At the GAM level, Hf5ZrRu6(010) surface [Cmmm, #65] (6.8 Å thick) (remark: doubtful) shows a density of states within about 0.2 eV of the Fermi level of 0.668 states/eV per atom.
At the DFT-LDA level, Sr2Ti2Bi2OF2 [I4/mmm] shows a density of states within about 0.2 eV of the Fermi level of 0.376 states/eV per atom.
At the r2SCAN meta-GGA level, YMn6Ge6(10-11) surface [P6/mmm, #191] (3.9 Å thick) shows a density of states within about 0.2 eV of the Fermi level of 0.489 states/eV per atom, a spin polarisation near the Fermi level of 22.73 % and a largest spin moment on one atom of 4.086 μB.
According to TM, Sr3MgIn(001) surface [Cmcm, #63] (11.5 Å thick) has a density of states within about 0.2 eV of the Fermi level of 0.759 states/eV per atom.
At the r2SCAN meta-GGA level, BaZn2 [Imma, #74] shows a density of states within about 0.2 eV of the Fermi level of 0.571 states/eV per atom.
According to HSE06 hybrid DFT, CaBi [P6_3/mmc, #194] has a density of states within about 0.2 eV of the Fermi level of 0.294 states/eV per atom and a mean Fermi velocity of 8.762 10⁵ m/s.
At the r2SCAN+rVV10 level, VCr2Mn(110) surface [F-43m, #216] (6.0 Å thick) (remark: doubtful: the run may have ended in a false, metastable or unconverged electronic or spin state) shows a density of states within about 0.2 eV of the Fermi level of 0.852 states/eV per atom, a spin polarisation near the Fermi level of 20.66 % and a largest spin moment on one atom of 3.693 μB.
According to HSE06 hybrid DFT, Mg3Y3Pd2Au(10-10) surface [P-62m, #189] (19.3 Å thick) has a density of states within about 0.2 eV of the Fermi level of 0.676 states/eV per atom.
According to DFT-LDA, Hf2CuGa(110) surface [Fm-3m, #225] (9.2 Å thick) has a density of states within about 0.2 eV of the Fermi level of 0.916 states/eV per atom.
At the HISS level, zirconium ditelluride(100) surface [C2/m, #12] (9.5 Å thick) shows a density of states within about 0.2 eV of the Fermi level of 0.290 states/eV per atom.
At the DFT-LDA level, PdAuAl4(101) surface [P4/mmm, #123] (6.9 Å thick) shows a density of states within about 0.2 eV of the Fermi level of 0.544 states/eV per atom.
According to r2SCAN meta-GGA, Mn3Si4(001) surface [I4/mmm, #139] (9.2 Å thick) has a density of states within about 0.2 eV of the Fermi level of 0.597 states/eV per atom, a spin polarisation near the Fermi level of -55.85 % and a largest spin moment on one atom of 0.637 μB.
According to r2SCAN+D3(BJ)+SOC, the (100) surface of Sc2Cu2In [P4/mbm] (14.3 Å film) has a density of states within about 0.2 eV of the Fermi level of 0.807 states/eV per atom.
According to r2SCAN meta-GGA, Ti6CN2(001) surface [P4_2/mnm, #136] (13.7 Å thick) has a density of states within about 0.2 eV of the Fermi level of 0.681 states/eV per atom.
At the r2SCAN meta-GGA level, EuCd2Sb2 [P-3m1] shows a density of states within about 0.2 eV of the Fermi level of 0.205 states/eV per atom, a spin polarisation near the Fermi level of 90.60 % and a largest spin moment on one atom of 6.958 μB.
At the r2SCAN meta-GGA level, K2BF6 [Cm, #8] shows a density of states within about 0.2 eV of the Fermi level of 0.475 states/eV per atom.
According to HSE06 hybrid DFT, TaSnSe2(11-20) surface [P-6m2, #187] (6.8 Å thick) has a density of states within about 0.2 eV of the Fermi level of 0.280 states/eV per atom.
According to SOGGA, TaRhAl2(110) surface [P4/mmm, #123] (16.5 Å thick) has a density of states within about 0.2 eV of the Fermi level of 0.457 states/eV per atom.
According to r2SCAN+SOC, the (11-20) surface of MgScAu2Si2 [P-6m2] (6.3 Å film) has a density of states within about 0.2 eV of the Fermi level of 0.271 states/eV per atom.
At the DFT (PBEsol) level, Mg2Pt3Al(010) surface [Cmmm, #65] (6.2 Å thick) (remark: doubtful) shows a density of states within about 0.2 eV of the Fermi level of 0.344 states/eV per atom.
According to r2SCAN meta-GGA, MgScGa(10-10) surface [P-62m, #189] (12.0 Å thick) has a density of states within about 0.2 eV of the Fermi level of 0.619 states/eV per atom.
At the r2SCAN+rVV10 level, CaMgGa2Al [I-4m2, #119] shows a density of states within about 0.2 eV of the Fermi level of 0.217 states/eV per atom.
According to HSE06 hybrid DFT, Sr2CaZn9(100) surface [C2/m, #12] (13.5 Å thick) has a density of states within about 0.2 eV of the Fermi level of 0.413 states/eV per atom.
At the DFT (PBEsol) level, ordered Mg0.25Zn0.75Rh(11-20) surface [R-3m, #166] (8.5 Å thick) (remark: doubtful) shows a density of states within about 0.2 eV of the Fermi level of 1.030 states/eV per atom.
At the DFT-LDA level, the (010) surface of SrPdNiGa5 [Imm2] (14.2 Å film) shows a density of states within about 0.2 eV of the Fermi level of 0.420 states/eV per atom.
At the r2SCAN+rVV10 level, La5PSe4(100) surface [I4/mmm, #139] (8.5 Å thick) shows a density of states within about 0.2 eV of the Fermi level of 0.589 states/eV per atom.
At the r2SCAN meta-GGA level, CaLa2Te3(10-10) surface [P-3m1, #164] (15.5 Å thick) shows a density of states within about 0.2 eV of the Fermi level of 0.584 states/eV per atom.
According to DFT-LDA, the (110) surface of MnFe2Ge [F-43m] (7.9 Å film) has a density of states within about 0.2 eV of the Fermi level of 1.271 states/eV per atom, a spin polarisation near the Fermi level of 10.44 % and a largest spin moment on one atom of 2.625 μB.
At the N12 level, TaNbIn(100) surface [I4mm, #107] (8.7 Å thick) shows a density of states within about 0.2 eV of the Fermi level of 1.134 states/eV per atom.
At the HSE06 hybrid DFT level, a thin film exposing the (001) face of PtPd8Sn2 (thickness t ≈ 12 Å (ordered-cell indices)) shows a density of states within about 0.2 eV of the Fermi level of 0.304 states/eV per atom.
According to HSE06 hybrid DFT, rhombohedral CaC6(10-10) surface (6.2 Å thick) (remark: doubtful) has a density of states within about 0.2 eV of the Fermi level of 0.175 states/eV per atom.
According to HSE06 hybrid DFT, PtAgBi2(10-10) surface [P-3m1, #164] (7.7 Å thick) has a density of states within about 0.2 eV of the Fermi level of 0.311 states/eV per atom.